ordered Ba0.5Sr0.5MnSnSb (Amm2, no. 38) / LDA (remark: doubtful: it includes the strain energy of another functional's geometry) / mixing enthalpy with respect to Cmcm BaMnSnSb and Cmcm SrMnSnSb: 4.878 meV per atom